First-principles data

HSE06 on r2SCAN geometries gives a Zn atom (bonded to 4 O; to 5 O without the defect; 3.73 Å from the defect) at an O vacancy with one H 2.5 Å away (charge -1; as H on metal; the missing O was bonded to 4 In; the metals nearest to the vacant site are In at 1.9 Å, In at 2.0 Å, In at 2.5 Å, In at 2.7 Å and Ga at 3.6 Å) in amorphous InGaZnO4 of low density (5.53 g/cm³) (remark: such values missed their lab check; a learned potential made the glass; metals trap two of the electrons, and in HSE06 such forms are almost never as stable as charge +1; includes a lasting rearrangement of the glass) a quadrupole coupling C_Q of ⁶⁷Zn of 13.5 MHz.
DFT-r2SCAN predicts that a Zn atom (bonded to 4 O at 1.89 to 2.06 Å) in amorphous In-Ga-Zn-O (In:Ga:Zn = 1:3:6) (defect-free, melt-quenched sample 5) (remark: such values missed their lab check; a learned potential made the glass) has a quadrupole coupling C_Q of ⁶⁷Zn of 24.9 MHz and a field-gradient asymmetry η of 0.52.
DFT-r2SCAN gives a Zn atom (bonded to 4 O; 2.64 Å from the defect) at interstitial H (charge -1; as a hydroxyl; nearest metals Zn at 2.4 Å, Zn at 2.5 Å, Zn at 2.6 Å, Zn at 2.8 Å and In at 3.3 Å) in a-InZnO (In:Zn = 1:1) (remark: such values missed their lab check; a learned potential made the glass; it may ionize in a larger cell; metals trap two of the electrons, and in HSE06 such forms are almost never as stable as charge +1; the sign means little, as η is near 1) a quadrupole coupling C_Q of ⁶⁷Zn of 13.7 MHz and a field-gradient asymmetry η of 0.91.
LAK on r2SCAN geometries predicts that a Zn atom (bonded to 4 O; 4.00 Å from the defect) at an O vacancy with one H 2.3 Å away (charge -1; as H on metal; the missing O was bonded to 2 Ga and 1 Zn; the metals nearest to the vacant site are Zn at 1.2 Å, Ga at 1.7 Å, Ga at 2.5 Å, Ga at 3.0 Å and Ga at 3.1 Å) in a-GaZnO (Ga:Zn = 2:1) (remark: such values missed their lab check; a learned potential made the glass; metals trap two of the electrons) has a quadrupole coupling C_Q of ⁶⁷Zn of 52.5 MHz.
DFT-r2SCAN predicts that a Zn atom (bonded to 4 O; 2.97 Å from the defect) at an O vacancy (charge 0; the missing O was bonded to 3 In and 1 Zn; nearest metals Zn at 1.7 Å, In at 2.0 Å, In at 2.2 Å, In at 2.8 Å and Zn at 3.0 Å) in amorphous In-Ga-Zn oxide (In:Ga:Zn = 5:1:3) (remark: such values missed their lab check; a learned potential made the glass; it may ionize in a larger cell) has a quadrupole coupling C_Q of ⁶⁷Zn of -27.5 MHz and a field-gradient asymmetry η of 0.84.
HSE06 on r2SCAN geometries predicts that a Zn atom (with a share of the trapped electrons; neighbours O at 1.92 and 2.07 Å; nearest metal Zn at 2.42 Å; 2.49 Å from the defect) at interstitial H (charge -1; as a hydroxyl; nearest metals Zn at 2.5 Å, Zn at 2.5 Å, Zn at 2.6 Å, Zn at 2.6 Å and Zn at 2.9 Å) in a-GaZnO (Ga:Zn = 1:5) (remark: such values missed their lab check; a learned potential made the glass; it may ionize in a larger cell; metals trap two of the electrons, and in HSE06 such forms are almost never as stable as charge +1; includes a lasting rearrangement of the glass) has a quadrupole coupling C_Q of ⁶⁷Zn of 38.0 MHz and a field-gradient asymmetry η of 0.64.
LAK on r2SCAN geometries predicts that a Zn atom (bonded to 4 O; to 5 O without the defect; 2.37 Å from the defect) at an O vacancy (charge +2; the missing O was bonded to 1 In and 3 Zn; nearest metals Zn at 2.4 Å, Zn at 2.5 Å, Zn at 2.7 Å, Zn at 3.1 Å and In at 3.1 Å) in amorphous In-Zn oxide (In:Zn = 1:5) (remark: such values missed their lab check; a learned potential made the glass; includes a lasting rearrangement of the glass) has a quadrupole coupling C_Q of ⁶⁷Zn of 20.6 MHz.
LAK on r2SCAN geometries predicts that a Zn atom (with a share of the trapped electrons; neighbours O at 1.94, 2.00 and 2.21 Å; nearest metal Zn at 2.48 Å; 2.31 Å from the defect) at interstitial H (charge -1; as a hydroxyl; nearest metals Zn at 2.3 Å, Zn at 2.4 Å, Zn at 2.6 Å, Zn at 2.7 Å and Ga at 3.0 Å) in a-GaZnO (Ga:Zn = 1:2) (remark: such values missed their lab check; a learned potential made the glass; metals trap two of the electrons, and in HSE06 such forms are almost never as stable as charge +1; includes a lasting rearrangement of the glass) has a quadrupole coupling C_Q of ⁶⁷Zn of 24.4 MHz and a field-gradient asymmetry η of 0.53.
DFT-r2SCAN predicts that a Zn atom (bonded to 4 O; to 5 O without the defect; 2.62 Å from the defect) at an O vacancy holding two H (charge +2; as one H on metal and a hydroxyl; the missing O was bonded to 2 In and 2 Zn; nearest metals Zn at 1.9 Å, In at 2.2 Å, In at 2.5 Å, Zn at 2.6 Å and Ga at 3.3 Å) in amorphous In-Ga-Zn oxide (In:Ga:Zn = 1:1:2) (remark: such values missed their lab check; a learned potential made the glass) has a quadrupole coupling C_Q of ⁶⁷Zn of 20.5 MHz and a field-gradient asymmetry η of 0.74.
HSE06 on r2SCAN geometries gives a Zn atom (bonded to 4 O and 1 H; to 5 O without the defect; 1.78 Å from the defect) at an O vacancy with one H 2.6 Å away (charge -1; as H on metal; the missing O was bonded to 3 In and 1 Zn; the metals nearest to the vacant site are In at 1.8 Å, Zn at 2.3 Å, In at 2.3 Å, In at 2.6 Å and Zn at 2.8 Å) in amorphous In-Ga-Zn-O (In:Ga:Zn = 2:1:3) (remark: such values missed their lab check; a learned potential made the glass; it may ionize in a larger cell; metals trap two of the electrons, and in HSE06 such forms are almost never as stable as charge +1) a quadrupole coupling C_Q of ⁶⁷Zn of 18.1 MHz.
HSE06 on r2SCAN geometries predicts that a Zn atom (bonded to 4 O; 3.77 Å from the defect) at an O vacancy holding one H (charge -1; as H on metal; the missing O was bonded to 1 In, 1 Ga and 2 Zn; nearest metals Ga at 1.7 Å, Zn at 1.9 Å, Zn at 1.9 Å, In at 2.6 Å and Ga at 3.2 Å) in amorphous In-Ga-Zn-O (In:Ga:Zn = 4:2:3) (remark: such values missed their lab check; a learned potential made the glass; metals trap two of the electrons, and in HSE06 such forms are almost never as stable as charge +1) has a quadrupole coupling C_Q of ⁶⁷Zn of -19.9 MHz.
HSE06 on r2SCAN geometries predicts that a Zn atom (bonded to 3 O; to 4 O without the defect; 1.66 Å from the defect) at an O vacancy with one H 2.1 Å away (charge -1; as H on metal; the missing O was bonded to 3 In and 1 Zn; the metals nearest to the vacant site are Zn at 1.7 Å, In at 1.7 Å, In at 2.1 Å, In at 2.6 Å and Zn at 3.6 Å) in amorphous In-Ga-Zn oxide (In:Ga:Zn = 2:1:2) (remark: such values missed their lab check; a learned potential made the glass; it may ionize in a larger cell; metals trap two of the electrons, and in HSE06 such forms are almost never as stable as charge +1) has a quadrupole coupling C_Q of ⁶⁷Zn of 17.0 MHz.